First-principles data

DFT (PBEsol) gives Zn4PS2Cl in I4/mmm a density of states N(E) averaged over approximately EF ± 0.4 eV of 0.189 states/eV per atom. r2SCAN meta-GGA gives a neutral V_Sc center (next to 3 As, 1 Sb and 2 Te) in Sc6Sb2As3Te in C2/m (supercell of 36 atoms) a density of states N(E) averaged over approximately EF ± 0.4 eV of 0.165 states/eV per atom. mBEEF predicts that a W_Ta center in K3ScTa2O9 in P-3m1 (x_W = 25%) has a density of states N(E) averaged over approximately EF ± 0.4 eV of 0.493 states/eV per atom. r²SCAN+rVV10 predicts that a Pd_Pt center in L12-ordered Fe3Pt (1 of 8 replaced) has a density of states N(E) averaged over approximately EF ± 0.4 eV of 0.844 states/eV per atom, a spin polarisation near the Fermi level of -74.76 %, a total magnetic moment per cell of 74.33 μB and a largest local spin magnetic moment μ_spin of 3.080 μB. DFT (PBEsol) predicts that Nb4GaGe in P4/mcc has a density of states N(E) averaged over approximately EF ± 0.4 eV of 0.695 states/eV per atom, a shear modulus (VRH average) of 98.63 GPa, an isotropic Young's modulus in the Voigt–Reuss–Hill (VRH) scheme of 251.8 GPa, a C11 of 299.9 GPa, a C12 of 121.0 GPa and a C13 of 144.7 GPa. DFT (PBEsol) gives a neutral V_In center (4-fold site) in SnGeIn4Se8 in R3m (supercell of 28 atoms) a density of states N(E) averaged over approximately EF ± 0.4 eV of 0.173 states/eV per atom. HSE06 hybrid DFT predicts that a neutral V_Cu center in BaYCuNiO5 in P4mm (supercell of 36 atoms) has a density of states N(E) averaged over approximately EF ± 0.4 eV of 0.106 states/eV per atom, a spin polarisation near the Fermi level of 85.08 %, a total magnetic moment per cell of 3 μB and a largest local spin magnetic moment μ_spin of 1.348 μB. HSE06+D3(BJ) predicts that a neutral V_Mo center (site 2 of 2) in Ta2Mo2S7Te in P3m1 (supercell of 36 atoms) has a density of states N(E) averaged over approximately EF ± 0.4 eV of 0.314 states/eV per atom. r²SCAN+SOC predicts that a neutral Bi_Ag center (site 2 of 3) in Ba2Ag4Sn3Bi in P-4m2 (supercell of 30 atoms) has a density of states N(E) averaged over approximately EF ± 0.4 eV of 0.395 states/eV per atom. HISS gives Ca2Zn3 in Immm a density of states N(E) averaged over approximately EF ± 0.4 eV of 0.434 states/eV per atom. TM predicts that InB4Sb5 in Cm has a density of states N(E) averaged over approximately EF ± 0.4 eV of 0.118 states/eV per atom. DFT-LDA predicts that an I_Te center (site 1 of 2) in Y8GeP3Te4 in R-3m (1 of 8 replaced) has a density of states N(E) averaged over approximately EF ± 0.4 eV of 0.354 states/eV per atom. DFT-LDA gives Zr3Pd2Zn in P4mm a density of states N(E) averaged over approximately EF ± 0.4 eV of 0.814 states/eV per atom. r2SCAN meta-GGA predicts that a neutral V_Fe center in Ba3NbFe2O9 in P-3m1 (supercell of 30 atoms) (remark: doubtful: the average over energy may be far from the value at the Fermi level itself, and can even change the other way) has a density of states N(E) averaged over approximately EF ± 0.4 eV of 0.137 states/eV per atom and a spin polarisation near the Fermi level of 40.78 %. HISS predicts that Al4Zr2C5 in C2/m has a density of states N(E) averaged over approximately EF ± 0.4 eV of 0.073 states/eV per atom. HSE06 hybrid DFT predicts that Nb2RhAl3 in P63/mmc has a density of states N(E) averaged over approximately EF ± 0.4 eV of 0.462 states/eV per atom. r2SCAN meta-GGA gives a neutral V_Ni center (next to 5 Ge, 4 Ni and 4 Pd) in Pd3Ni5Ge4 in Pm (supercell of 24 atoms) a density of states N(E) averaged over approximately EF ± 0.4 eV of 0.489 states/eV per atom. r²SCAN+SOC predicts that Mg9LaGa3 in P-1 has a density of states N(E) averaged over approximately EF ± 0.4 eV of 0.372 states/eV per atom. optB88-vdW predicts that Sc2TiNbGe2 in P-4m2 has a density of states N(E) averaged over approximately EF ± 0.4 eV of 0.772 states/eV per atom. SCAN predicts that C15 CaPd2 has a density of states N(E) averaged over approximately EF ± 0.4 eV of 0.472 states/eV per atom. HSE06 hybrid DFT predicts that a neutral In_i center in BaPtIn3 in P4/nmm (supercell of 30 atoms) has a density of states N(E) averaged over approximately EF ± 0.4 eV of 0.399 states/eV per atom. r2SCAN meta-GGA predicts that Co3GaAl3 in R-3m has a density of states N(E) averaged over approximately EF ± 0.4 eV of 0.399 states/eV per atom, a spin polarisation near the Fermi level of 25.51 % and a largest local spin magnetic moment μ_spin of 0.390 μB. LAK predicts that a Re_W center in WAl5 in P6322 (1 of 6 replaced) has a density of states N(E) averaged over approximately EF ± 0.4 eV of 0.188 states/eV per atom. DFT (PBEsol) predicts that Pt2Al in Pnma has a density of states N(E) averaged over approximately EF ± 0.4 eV of 0.369 states/eV per atom. r2SCAN meta-GGA gives a neutral Si_i center in Au5SiSb in P4/mmm (supercell of 28 atoms) a density of states N(E) averaged over approximately EF ± 0.4 eV of 0.280 states/eV per atom. rev-vdW-DF2 predicts that a Se_B center in Ir3NiB3 in R-3 (x_Se = 16.7%) has a density of states N(E) averaged over approximately EF ± 0.4 eV of 0.379 states/eV per atom. r²SCAN+rVV10 predicts that a neutral Co vacancy in Ca3CoRhO6 in R-3c (44-atom cell) (remark: doubtful: the run may have ended in a false, metastable or unconverged electronic or spin state) has a density of states N(E) averaged over approximately EF ± 0.4 eV of 0.394 states/eV per atom and a spin polarisation near the Fermi level of -72.85 %. DFT (PBEsol) gives a Ru_Fe center in SrSc2FeO6 in R-3 (1 of 4 replaced) (remark: doubtful: two programs disagree under PBEsol) a density of states N(E) averaged over approximately EF ± 0.4 eV of 0.416 states/eV per atom, a total magnetic moment per cell of 13.99 μB and a largest local spin magnetic moment μ_spin of 2.951 μB. HSE06 hybrid DFT gives a neutral Al-on-Sn antisite (4-fold site) in La2Ir4AlSn3 in P-4m2 (30-atom cell) a density of states N(E) averaged over approximately EF ± 0.4 eV of 0.453 states/eV per atom. r2SCAN meta-GGA predicts that La2Sc in Immm has a density of states N(E) averaged over approximately EF ± 0.4 eV of 1.522 states/eV per atom. HSE12 gives a neutral V_Si center in CaZnSi in P63/mmc (supercell of 54 atoms) a density of states N(E) averaged over approximately EF ± 0.4 eV of 0.245 states/eV per atom. HSE06 hybrid DFT gives a neutral Si_Pd center in Ba2Pd6SiP in R-3m (supercell of 30 atoms) a density of states N(E) averaged over approximately EF ± 0.4 eV of 0.289 states/eV per atom.